Computed values

r2SCAN+rVV10 run on orthorhombic Sr2MgBi2 (Cmc21) finished: V/N = 35.2 A^3/atom
r2SCAN run on orthorhombic La2Mg4IrAu (Amm2) finished: NN Mg–Ir separation = 2.77 angstrom, NN Mg–Au separation = 2.87 angstrom, NN La–Ir separation = 2.93 angstrom, NN La–Au separation = 3.01 angstrom
r2SCAN+U run on orthorhombic monocalcium ferrite (Cmcm) finished: energy separation to the next valence band of the same spin = 0.00 eV
r2SCAN run on monoclinic Ag8InGa2 (C2/m) finished: reflectivity for light of wavelength 450 nm = 69 %, reflectivity for light of wavelength 550 nm = 76 %, reflectivity for light of wavelength 633 nm = 77 %, reflectivity for light of wavelength 650 nm = 78 %